Within r²SCAN, germanium telluride (R-3m, No. 166) is found to have a mass density of 5.54 g/cm³, a ΔE vs. competing phases of -31 meV/atom, a cohesive energy per atom of 3.14 eV/atom and an electronic density of states at the Fermi level N(EF) of 0.02 per eV per atom. In experiments on GeTe (R3m), the density is 6.2 g/cm³ and the cohesive energy is 589 kJ/mol (heats of formation).
the lithium mercury iodide LiHgI3 (P1, No. 1) was studied in r2SCAN+rVV10, where its bulk modulus equals 13 GPa.
NiAs-type PtSn was studied in PBEsol, where its magnetic moment equals 0.00 Bohr magnetons per atom.
The (10-110) surface of SrZr4CN4 (R-3m) was studied in r²SCAN (remark: on (1 0 −1 10), with the saddle 0.50 eV below the gas), where its NH3 dissociation barrier starting from the gas-phase molecule at the r2SCAN level equals 0.00 eV.
Within r²SCAN, intermetallic Ni2VPb (Pmm2, No. 25) is found to have a cell volume per atom of 16.4 Å3/atom.
Within r²SCAN, a (110)-oriented Cs4Na2La2H3F9 surface (Pm-3m, No. 221) (remark: may be polar) is found to have an E_surf of 0.87 J m⁻².
Within G0W0@r2SCAN, ordered CsMg0.7Zn0.3As (C222, No. 21) is found to have a one-shot GW band gap of 1.98 eV.
Within r²SCAN, the (21-31) surface of Zr2TaRe3 (R-3m) is found to have an E_vac − EF of 3.83 eV.
Within r2SCAN+rVV10, CsSc6Sb2Te7 (P-31m, No. 162) is found to have a magnetic moment of 0.00 Bohr magnetons per atom.
The (001) surface of SnP2S7 (C2) was studied in HSE06, as a correction to r2SCAN+rVV10, where its HSE06 E_vac − E_VBM at the most stable surface equals 6.91 eV and its electron affinity χ calculated with HSE06 equals 4.39 eV.
Within the RPA on formation and cohesion (on r2SCAN's orbitals), intermetallic ScTaMnCo3 (R3m, No. 160) (remark: from α-Mn and ferromagnetic hcp Co) is found to have an E_f (RPA) of -0.16 eV/atom.
Within HSE06, Cs2GeSe3 (C2/m, No. 12) is found to have a magnetic moment of 0.00 Bohr magnetons per atom.
CdZn4Be3Se8 (Cmm2) (carriers: holes) was studied in HSE06 with spin-orbit coupling where it matters, averaged at 300 K, over all directions, where its average hole effective mass (HSE06) equals 0.62 m0.
the titanium nitride Ti33N40 (P-1, No. 2) was studied in r²SCAN, where its ΔHf equals -1.77 eV/atom.
Within r²SCAN, the (111) facet of gadolinium gallium oxide Gd3GaO (Pm-3m, No. 221) is found to have an E_vac − EF of 3.51 eV.
Within r2SCAN+U, the (001) facet of calcium vanadium oxide Ca5V2O10 (P21/c, No. 14) is found to have an E_surf of 0.70 J m⁻².
Within the study of adsorption in HSE06+D4 (starting from r2SCAN's structures), the (0001) facet of titanium mercury carbide Ti3Hg2C2 (R-3m, No. 166) is found to have a ΔE_O* (HSE06+D4) of 1.91 eV.
intermetallic CaNi3Zn8 (C2, No. 5) was studied in r²SCAN, where its bulk modulus equals 103 GPa.
Within r²SCAN, chalcopyrite copper indium telluride is found to have a shear elastic modulus of 22 GPa and a Young's modulus of 57 GPa. Measurements on it find a Young's modulus of 64 GPa (chalcopyrite, ultrasound).
Within r²SCAN, the (01-12) facet of sodium barium telluride Na2BaTe2 (P-3m1, No. 164) is found to have an E_surf of 0.31 J m⁻².
Within r2SCAN+U, MnUO4 (Cmmm) is found to have a surface energy weighted by Wulff facet area fractions of 0.75 J m⁻², a fractional area of the dominant set of symmetry-equivalent faces on the Wulff polyhedron of 40 %, a flatness of the Wulff polyhedron of 1.57, an elongation of the crystal's equilibrium form of 1.06, a Wulff crystal sphericity of 0.87 and an E_f of a 5 nm nanoparticle of -2.904 eV/atom.
Within r²SCAN, Cu in an interstitial position (Cu_i) in niobium molybdenum oxide Nb2Mo2O11 (P21212, No. 18) (remark: may include the filling of a band) is found to have an interstitial copper binding energy of -1.11 eV.
Ti4C3N (I4/mmm, No. 139) was studied in r²SCAN, where its shear elastic modulus equals 212 GPa and its Young's modulus equals 505 GPa.
Ni25Si9 (P-3) was studied in r²SCAN, where its bulk modulus equals 225 GPa.
Within a search for hops corrected in HSE06 (with a learned potential, which alone relaxed some or all structures), spodumene (LiAlSi2O6) (ion: Cu, by: interstitial, directions: 1) (remark: here with no correction for the supercell's size) is found to have a copper interstitial migration energy along the most favorable pathway (HSE06) of 1.15 eV.
Within r2SCAN+rVV10, the lithium palladium scandium telluride LiPd2ScTe2 (P-4m2, No. 115) is found to have a cell volume per atom of 20.9 Å3/atom.
the vanadium nickel silicide V3Ni2Si (Fd-3m, No. 227) was studied in r²SCAN, where its ΔHf equals -0.35 eV/atom.
Within r²SCAN, GdHf6NbO16 (P1) is found to have a shear elastic modulus of 69 GPa and a Young's modulus of 182 GPa.
AgAl5Te2Se6 (P2) was studied in r2SCAN+rVV10, where its mass density equals 4.43 g/cm³, its ΔE vs. competing phases equals 46 meV/atom and its cohesive energy per atom equals 3.86 eV/atom.
Within r²SCAN, Co2Ni3P3 (Pbam) is found to have a mass density of 7.10 g/cm³, a ΔE vs. competing phases of 145 meV/atom, a cohesive energy per atom of 4.57 eV/atom and an electronic density of states at the Fermi level N(EF) of 0.60 per eV per atom.
Within r2SCAN+rVV10, HgGaS2Cl (Pca21, No. 29) is found to have a calculated bandgap energy of 2.13 eV.
Interstitial H in Be2GeSiP4 (I-42m) was studied in the study of a defect (r2SCAN+rVV10, against HSE06's band edges), where its defect formation energy at mid-gap under the most favorable growth conditions equals 1.58 eV.